* pristine RuAl (110) facet, surface Ru atom (bonded to 6 Al and 4 Ru, and to Cl of the adsorbate; 0.1 Å above the adsorbate-free surface's top heavy atom; one of 2 alike) beside reacted BCl3 (split into BCl2 (on Ru) and Cl (on Al and Ru)), θ = 1.00 nm⁻²: r²SCAN+rVV10 (remark: other products may be lower) smallest bond length d(Ru–Al) 2.52 angstrom, longest Ru–Al bond length 2.64 angstrom, shortest Ru–Ru bond length 2.95 angstrom, longest Ru–Ru bond length 3.04 angstrom, Ru–Cl(ads) bond length 2.47 angstrom